DFT results

Task: estimate the HSE06 ΔSCF on r²SCAN+rVV10 geometries result for a surface O atom (bonded to H and Si, and to B of the adsorbate; donating an H bond to O; 0.1 Å below the adsorbate-free surface's top heavy atom) beside intact adsorbed BI3 on α-cristobalite SiO2(101) with 4.9 single silanols per nm² (coverage 0.61 per nm²) (remark: its lab check passed, but had no case like this).
Answer: core-level O 1s binding energy (from the vacuum level of the adsorbate-free surface, calibrated to one measured line) 540.28 eV and core-level O 1s binding-energy shift (relative to the substrate's own line) 2.33 eV

Q: What does PBEsol on HSE06 geometries give for Y on Hf's site next to interstitial Cu in monoclinic HfO2 [P21/c] (charge +1, spin 1/2, about C1 symmetry, nucleus: Hf with 7 O at 2.05 to 2.23 Å and 1 Cu at 2.55 Å, 2.55 Å from the atom with the most spin)?
A: The net spin on the atom (in its Voronoi cell) is -0.005 electrons.